Computed values

* ordered ScAs0.5Sb0.5 in P63/mmc: MACE-MPA-0 (machine-learned potential) bulk elastic modulus 72 GPa
* Ag9Cu in C2/m: PET-OMat-S (machine-learned potential) bulk elastic modulus 90 GPa
* Ti5Au in P4/mmm: PET-OMat-S (machine-learned potential) bulk elastic modulus 105 GPa
* W2GaC in P63/mmc: PET-OMAD-S (machine-learned potential) bulk elastic modulus 202 GPa
* Sc4CoAu2Ga in R-3m: PET-OMat-S (machine-learned potential) bulk elastic modulus 96 GPa
* GdSH in P-6m2: r²SCAN bulk elastic modulus 94 GPa
* SrPt3B in P4mm, on the lattice of CaPt3B: PET-OMat-S (machine-learned potential) bulk elastic modulus 184 GPa
* XeF4 in I4/m: rVV10 bulk elastic modulus 19 GPa
* Fe7Ni in I4/mmm: EAM (force field) bulk elastic modulus 165 GPa
* K2GeBr6 in I4/m, lattice fixed to that of K2GeCl6: GGA-PBEsol bulk elastic modulus 39 GPa
* NbRu7 in Fm-3m: PET-OMat-S (machine-learned potential) bulk elastic modulus 275 GPa
* RuCu2Al4 in Cmmm: r²SCAN bulk elastic modulus 143 GPa
* CoNi12Li3 in P4/mmm: r²SCAN bulk elastic modulus 161 GPa
* MgZn2F6 in P-31m: GGA-PBEsol bulk elastic modulus 101 GPa
* LaYSbAs in R3m: HSE bulk elastic modulus 66 GPa
* Cr2NiAg in P4/mmm: GGA-PBEsol bulk elastic modulus 155 GPa